With PBE, we obtain for AlIn<sub>3</sub>N<sub>4</sub> (Pm-3m, No. 221) (remark: doubtful: it includes the strain energy of another functional's geometry) an energy of mixing from AlN and InN in the Fm-3m structure of 200.9 meV/atom.